monoclinic Cu2CdSiSe2S2 [#5], sulfur vacancy (VS) by HSE06 => transition level above valence band (+2/0) 0.16 eV, transition level below conduction band (+2/0) 1.71 eV, transition level above valence band (0/-1) 1.80 eV, transition level below conduction band (0/-1) 0.06 eV
tetragonal Cu2MgGeTe4 [#121], germanium antisite on the magnesium site (GeMg) by HSE06 (remark: further charges may be stable) => transition level above valence band (+1/0) 0.25 eV, transition level below conduction band (+1/0) 0.63 eV
rhombohedral thallium bismuth sulfide [#166], tin atom occupying a bismuth lattice site (SnBi) by HSE06 => transition level above valence band (+1/-1) 0.57 eV, transition level below conduction band (+1/-1) 0.26 eV
triclinic CeHf3O8 [#2], cerium vacancy (VCe) by r²SCAN with HSE06 band edges => transition level above valence band (+4/+3) 0.80 eV, transition level below conduction band (+4/+3) 3.12 eV